{"compound": "Sr₂CuO₃", "space_group": "Immm", "method": "PBEsol+U", "wavenumber of the most intense infrared band [cm^-1]": 445, "intensity of the strongest infrared line [km/mol]": 661, "total intensity of the IR-active modes [km/mol]": 3291, "highest infrared-active longitudinal optical mode frequency [cm^-1]": 574}
{"compound": "Rb₂SiP₄O₁₃", "space_group": "P1̄", "method": "DFT-r2SCAN", "wavenumber of the most intense infrared band [cm^-1]": 916, "intensity of the strongest infrared line [km/mol]": 1741, "total intensity of the IR-active modes [km/mol]": 13393, "highest infrared-active longitudinal optical mode frequency [cm^-1]": 1339}
{"compound": "Mn₃O₂F₄", "space_group": "P4₂/mnm", "method": "r2SCAN+U and HSE06", "wavenumber of the most intense infrared band [cm^-1]": 354, "intensity of the strongest infrared line [km/mol]": 744, "total intensity of the IR-active modes [km/mol]": 3448, "highest infrared-active longitudinal optical mode frequency [cm^-1]": 711}
{"compound": "CaY2SnO6", "space_group": "R3", "method": "DFT-r2SCAN", "wavenumber of the most intense infrared band [cm^-1]": 424, "intensity of the strongest infrared line [km/mol]": 1642, "total intensity of the IR-active modes [km/mol]": 7900, "highest infrared-active longitudinal optical mode frequency [cm^-1]": 642}
{"compound": "AuCrSe₂", "space_group": "R3̄m", "method": "r2SCAN and PBEsol+U", "wavenumber of the most intense infrared band [cm^-1]": 279, "intensity of the strongest infrared line [km/mol]": 276, "total intensity of the IR-active modes [km/mol]": 307, "highest infrared-active longitudinal optical mode frequency [cm^-1]": 311}
{"compound": "GaPTeSe₃", "space_group": "P1", "method": "r2SCAN+rVV10 and r2SCAN", "wavenumber of the most intense infrared band [cm^-1]": 372, "intensity of the strongest infrared line [km/mol]": 212, "total intensity of the IR-active modes [km/mol]": 1231, "highest infrared-active longitudinal optical mode frequency [cm^-1]": 420}
{"compound": "Zn₂Fe₃CrO₈", "space_group": "R3̄m", "method": "r2SCAN+U and HSE06", "wavenumber of the most intense infrared band [cm^-1]": 369, "intensity of the strongest infrared line [km/mol]": 2396, "total intensity of the IR-active modes [km/mol]": 10345, "highest infrared-active longitudinal optical mode frequency [cm^-1]": 661}
{"compound": "NaBS₂O₈", "space_group": "P2/c", "method": "DFT-r2SCAN", "wavenumber of the most intense infrared band [cm^-1]": 862, "intensity of the strongest infrared line [km/mol]": 2155, "total intensity of the IR-active modes [km/mol]": 7631, "highest infrared-active longitudinal optical mode frequency [cm^-1]": 1422}
{"compound": "LiAuF6", "space_group": "R-3", "method": "DFT-r2SCAN", "wavenumber of the most intense infrared band [cm^-1]": 620, "intensity of the strongest infrared line [km/mol]": 497, "total intensity of the IR-active modes [km/mol]": 1766, "highest infrared-active longitudinal optical mode frequency [cm^-1]": 669}
{"compound": "InAlO₃", "space_group": "P6₃/mmc", "method": "DFT-r2SCAN", "wavenumber of the most intense infrared band [cm^-1]": 418, "intensity of the strongest infrared line [km/mol]": 1463, "total intensity of the IR-active modes [km/mol]": 3576, "highest infrared-active longitudinal optical mode frequency [cm^-1]": 780}
{"compound": "Ca3(SeO4)(TeO3)2", "space_group": "P21", "method": "DFT-r2SCAN", "wavenumber of the most intense infrared band [cm^-1]": 713, "intensity of the strongest infrared line [km/mol]": 1238, "total intensity of the IR-active modes [km/mol]": 8801, "highest infrared-active longitudinal optical mode frequency [cm^-1]": 903}
{"compound": "CrWF₆", "space_group": "R3̄", "method": "r2SCAN+U and HSE06", "wavenumber of the most intense infrared band [cm^-1]": 518, "intensity of the strongest infrared line [km/mol]": 1607, "total intensity of the IR-active modes [km/mol]": 2871, "highest infrared-active longitudinal optical mode frequency [cm^-1]": 667}
{"compound": "NaMg(SO₄)F", "space_group": "C2/c", "method": "DFT-r2SCAN", "wavenumber of the most intense infrared band [cm^-1]": 1116, "intensity of the strongest infrared line [km/mol]": 793, "total intensity of the IR-active modes [km/mol]": 3734, "highest infrared-active longitudinal optical mode frequency [cm^-1]": 1213}
{"compound": "Cs₂B₁₂H₁₂", "space_group": "Fm3̄", "method": "DFT-r2SCAN", "wavenumber of the most intense infrared band [cm^-1]": 2553, "intensity of the strongest infrared line [km/mol]": 4236, "total intensity of the IR-active modes [km/mol]": 4902, "highest infrared-active longitudinal optical mode frequency [cm^-1]": 2570}
{"compound": "Ba₃Al₁₀GeO₂₀", "space_group": "C2/m", "method": "DFT-r2SCAN", "wavenumber of the most intense infrared band [cm^-1]": 626, "intensity of the strongest infrared line [km/mol]": 2505, "total intensity of the IR-active modes [km/mol]": 23162, "highest infrared-active longitudinal optical mode frequency [cm^-1]": 990}
{"compound": "WTe₂", "space_group": "R3m", "method": "r2SCAN+rVV10 and r2SCAN", "wavenumber of the most intense infrared band [cm^-1]": 200, "intensity of the strongest infrared line [km/mol]": 114, "total intensity of the IR-active modes [km/mol]": 126, "highest infrared-active longitudinal optical mode frequency [cm^-1]": 246}
{"compound": "K₃Ta(O₂)₄", "space_group": "I4̄2m", "method": "DFT-r2SCAN", "wavenumber of the most intense infrared band [cm^-1]": 425, "intensity of the strongest infrared line [km/mol]": 608, "total intensity of the IR-active modes [km/mol]": 2415, "highest infrared-active longitudinal optical mode frequency [cm^-1]": 887}
{"compound": "2H-MoS₂", "space_group": "P6₃/mmc", "method": "r2SCAN+rVV10 and r2SCAN", "wavenumber of the most intense infrared band [cm^-1]": 384, "intensity of the strongest infrared line [km/mol]": 36.7, "total intensity of the IR-active modes [km/mol]": 40.8, "highest infrared-active longitudinal optical mode frequency [cm^-1]": 471}
{"compound": "Lu2W3O12", "space_group": "C2/c", "method": "DFT-r2SCAN", "wavenumber of the most intense infrared band [cm^-1]": 663, "intensity of the strongest infrared line [km/mol]": 3206, "total intensity of the IR-active modes [km/mol]": 13784, "highest infrared-active longitudinal optical mode frequency [cm^-1]": 971}
{"compound": "ScCrTeO₆", "space_group": "P3̄1c", "method": "r2SCAN+U and HSE06", "wavenumber of the most intense infrared band [cm^-1]": 480, "intensity of the strongest infrared line [km/mol]": 2297, "total intensity of the IR-active modes [km/mol]": 8040, "highest infrared-active longitudinal optical mode frequency [cm^-1]": 767}
{"compound": "Ba₂PdHfO₆", "space_group": "Fm3̄m", "method": "DFT-r2SCAN", "wavenumber of the most intense infrared band [cm^-1]": 523, "intensity of the strongest infrared line [km/mol]": 8131, "total intensity of the IR-active modes [km/mol]": 13378, "highest infrared-active longitudinal optical mode frequency [cm^-1]": 693}
{"compound": "andalusite (Al₂SiO₅)", "method": "DFT-r2SCAN", "wavenumber of the most intense infrared band [cm^-1]": 578, "intensity of the strongest infrared line [km/mol]": 957, "total intensity of the IR-active modes [km/mol]": 6184, "highest infrared-active longitudinal optical mode frequency [cm^-1]": 1088}
{"compound": "Ca2V2O7", "space_group": "P-1", "method": "DFT-r2SCAN", "wavenumber of the most intense infrared band [cm^-1]": 770, "intensity of the strongest infrared line [km/mol]": 1354, "total intensity of the IR-active modes [km/mol]": 9785, "highest infrared-active longitudinal optical mode frequency [cm^-1]": 992}
{"compound": "SrCu(SeO₃)₂", "space_group": "C2/c", "method": "r2SCAN and HSE06", "wavenumber of the most intense infrared band [cm^-1]": 652, "intensity of the strongest infrared line [km/mol]": 1762, "total intensity of the IR-active modes [km/mol]": 4913, "highest infrared-active longitudinal optical mode frequency [cm^-1]": 865}